Simulation summary

Compound & Space group & System & Functional & Remark & Electron effective mass m* [m0] & measured \\
\hline
MgCd3Zn2S6 & #156 & - & PBE+D3(BJ) & - & 0.17 & - \\
In3BP4 & #215 & P = 1 GPa & DFT-PBEsol & - & 0.27 & - \\
Pb2CuTeO6 & I4/m & +1% biaxial strain in the (001) plane & DFT-r2SCAN & - & 1.38 & - \\
Ti3N2O3 & #36 & +0.8% isotropic strain within the (001) plane & SCAN & doubtful & 1.55 & - \\
SnGeSiO6 & #3 & - & DFT-PBE & - & 0.49 & - \\
Sr2HfZrO6 & P4/m & - & DFT-PBEsol & - & 0.50 & - \\
HfGeSi4N8 & #82 & +0.5% [001] uniaxial strain & DFT-PBE & - & 0.55 & - \\
Be2Zn3S4Se & #160 & under uniaxial strain of +2.4% in the [11-20] direction, other dimensions fixed & DFT-PBEsol & - & 0.21 & - \\
Mg2TiSiO6 & #146 & +2.4% [11-20] uniaxial strain & DFT-PBEsol & doubtful & 3.81 & - \\
ordered ZnS0.25Te0.5Se0.25 & #25 & - & mBJ & - & 0.22 & - \\
nickel orthogermanate & #227 & +1.6% isotropic strain within the (001) plane & DFT-r2SCAN & - & 0.36 & - \\
InGaAlN3 & Cm & +2.4% biaxial strain in the (010) plane & revPBE & - & 0.14 & - \\
Al5BN6 & #156 & - & DFT (LDA) & - & 0.39 & - \\
chromium oxide bromide & - & two-dimensional structure, using the CrOCl cell parameters & DFT-PBEsol & - & 0.87 & - \\
Cd2BiAsS6 & #163 & - & DFT-PBE & doubtful: the gap is so narrow that the bands may be inverted & 0.83 & - \\
lithium manganese(II) phosphate & #62 & +3% [001] uniaxial strain & DFT-PBEsol & not the ground state; doubtful & 3.87 & - \\
ordered Sr0.5Ca0.5S & #166 & - & DFT (LDA) & - & 0.38 & - \\
In2Ga3Al3N8 & Pm & -0.5% biaxial strain in the (100) plane & DFT (LDA) & - & 0.20 & - \\
ordered SnS1.75Se0.25 & #6 & - & DFT (LDA) & doubtful & 0.33 & - \\
ordered Ge0.5Si0.5O2 & #65 & - & DFT-PBE & - & 0.32 & - \\
Cs3Sb & Fm-3m & at 2 GPa & PBE+D3 & - & 0.39 & - \\
anatase TiO2 & I41/amd & - & DFT-PBEsol & - & 0.56 & electron mass 1 m_e (anatase, single crystal) \\
HfZrGe2O8 & C222 & - & DFT-PBEsol & - & 0.56 & - \\
PbMgS2 & R3m & at 1.5 GPa & DFT (LDA) & - & 0.49 & - \\